First-principles data

compound; space group; method; volume [Å³/atom]
YTiTaO6; Pc; r2SCAN; 11.7